First-principles data

Ir(cyclo[CH2CHCHCHCHCH])(MeCp) adsorbed on Ir(211) was studied in rev-vdW-DF2 (remark: a pose with a barely broken bond is lower; some starts fell apart, so it may be short-lived), where its shortest bond from adsorbate Ir to surface Ir equals 2.60 Å, its shortest bond from adsorbate C to surface Ir equals 2.14 Å, its longest C-C bond length within the adsorbate equals 1.54 Å and its longest Ir-C bond length within the adsorbate equals 2.26 Å.